{"formula": "free-standing defect-free graphene with one Cr adatom, at 4% biaxial tensile strain", "xc": "r²SCAN+rVV10", "remark": "not checked against measurements; assumes that the spin changes freely", "activation energy for penetration of the sheet from its lowest-energy site [eV]": 6.19}
{"formula": "Re/1H-NbS2 monolayer with one upper-face S monovacancy (one Re atom, no substrate)", "xc": "rev-vdW-DF2", "remark": "not checked against measurements", "activation energy for penetration of the sheet from its lowest-energy site [eV]": 1.75}
{"formula": "single Sn atom on Se-deficient freestanding monolayer 1T-PtSe2, with a closest pair of Se atoms removed from the top and bottom surfaces", "xc": "RPBE on r²SCAN+rVV10 geometries", "remark": "not checked against measurements; leaving the opening costs more", "activation energy for penetration of the sheet from its lowest-energy site [eV]": 1.15}
{"formula": "one zirconium atom on an unsupported 1T-phase ZrS2 monolayer with one sulfur vacancy on the upper side", "xc": "RPBE on r²SCAN+rVV10 geometries", "remark": "not checked against measurements", "activation energy for penetration of the sheet from its lowest-energy site [eV]": 2.05}